formula	symmetry	case	theory	result
MoPt2-type VPt2(001) surface	-	slab thickness = 12.6 Å	rev-vdW-DF2	theoretical VBM–CBM gap 0.0 eV
Li2HfO3	C2/m	-	MACE-MPA-0 (machine-learned potential)	cell volume per atom 11 Å³/atom
AlBNP(010) surface	Cm	slab thickness = 6.1 Å	DFT-LDA	electron affinity (EA) 3.9 eV
VMoN2	P-3m1	-	DFT-LDA	N(E) within ~0.2 eV of E_F 0.477 states/eV per atom; mean magnitude of the group velocity on the Fermi surface 4.921 10⁵ m/s